According to r²SCAN, tetragonal CaMnRhGe2 (space group I-4m2, #119) has a magnitude of the Mn quadrupole coupling constant of 10.5 MHz, a highest nuclear quadrupole resonance frequency of manganese of 2.84 MHz, a Vzz(Rh) of -1.57 ×10²¹ V/m², a Rh-site field-gradient asymmetry parameter of 0.99, a Vzz(Ge) of 5.88 ×10²¹ V/m² and a Ge-site field-gradient asymmetry parameter of 0.83.

At the r²SCAN+rVV10 level, monoclinic TiV2Te6 (space group C2/m, #12) shows a magnetic moment of 0.35 μB/atom.

According to r²SCAN+rVV10 shifted to the HSE06 gap, orthorhombic In2GaBr3 (space group Immm, #71) has a RI (long-wavelength limit) of 2.50, an ε_inf of 6.25, an index of refraction at 589 nm of 2.80, a long-wavelength refractive-index anisotropy of 0.022, a refractive-index anisotropy at 589 nm of 0.063 and a direct absorption onset at α = 1 μm⁻¹ of 1.68 eV.

At the r²SCAN+rVV10 level, triclinic C14H11GdN2O11 (space group P-1, #2) shows an effective mass of electrons of 6.80 mₑ.

According to r²SCAN, monoclinic CaTeF6 (space group C2/m, #12) has a Vzz(Ca) of 0.058 ×10²¹ V/m², a Ca-site field-gradient asymmetry parameter of 0.86, a magnitude of the Ca quadrupole coupling constant of 0.057 MHz, a highest nuclear quadrupole resonance frequency of calcium of 0.011 MHz, a Vzz(Te) of 0.24 ×10²¹ V/m² and a Te-site field-gradient asymmetry parameter of 0.57.

At the r²SCAN level, tetragonal La3Co2Si2N3 (space group I4/mmm, #139) shows a Vzz(Co) of -1.01 ×10²¹ V/m², a Co-site field-gradient asymmetry parameter of 0.00, a magnitude of the Co quadrupole coupling constant of 10.3 MHz, a highest nuclear quadrupole resonance frequency of cobalt of 2.20 MHz, a Vzz(Si) of -0.99 ×10²¹ V/m² and a Si-site field-gradient asymmetry parameter of 0.00.

At the r²SCAN+rVV10 level, monoclinic LaAuBi (space group C2/m, #12) shows a mean Bader charge on lanthanum atoms of 1.54 e, a mean Bader charge on gold atoms of -0.87 e and a mean Bader charge on bismuth atoms of -0.67 e.

At the r²SCAN level, tetragonal VCr3Pd12 (space group P4/mmm, #123) shows a D(EF) of 1.13 per eV per atom.

At the r²SCAN+rVV10 level, tetragonal RbEuBr3 (space group I4/mcm, #140) shows a Vzz(Rb) of -3.36 ×10²¹ V/m², a Rb-site field-gradient asymmetry parameter of 0.00, a magnitude of the Rb quadrupole coupling constant of 10.9 MHz, a highest nuclear quadrupole resonance frequency of rubidium of 5.43 MHz, a Vzz(Eu) of 1.62 ×10²¹ V/m² and a Eu-site field-gradient asymmetry parameter of 0.00.

According to r²SCAN+rVV10, Ag3Sb4Te8 (space group C2/m) has an average volume of silver atoms by Bader partitioning of 20.8 Å^3, an average volume of antimony atoms by Bader partitioning of 25.0 Å^3 and an average volume of tellurium atoms by Bader partitioning of 34.2 Å^3.

According to r²SCAN, HfAg2Zn3 (space group P4/mmm) has a minimum Ag–Zn interatomic distance of 2.72 Å and a minimum Hf–Zn interatomic distance of 2.88 Å.

According to r²SCAN, HfTiO4 (space group I41/a) has a splitting of the top two valence bands of 0.00 eV.

At the HSE06 level, monoclinic In7Cr9S24 (space group Cm, #8) shows a computed lowest direct bandgap of 1.50 eV.

According to r²SCAN, cubic MgTiAuZn (space group F-43m, #216) has a DOS at EF with SOC of 0.49 per eV per atom.

According to r²SCAN, cubic Ti3Ge (space group Pm-3n, #223) has a shear modulus μ of 68.2 GPa, a Young's modulus E of 174 GPa, a lateral contraction ratio ν of 0.27, a density of 5.60 g/cm^3, a bulk modulus of 128 GPa and a universal anisotropy index A^U of 0.05.

At the r²SCAN level, tetragonal Sr2MgAg3As4 (space group P-4m2, #115) shows an average volume of strontium atoms by Bader partitioning of 19.9 Å^3, an average volume of magnesium atoms by Bader partitioning of 6.9 Å^3, an average volume of silver atoms by Bader partitioning of 21.5 Å^3 and an average volume of arsenic atoms by Bader partitioning of 28.6 Å^3.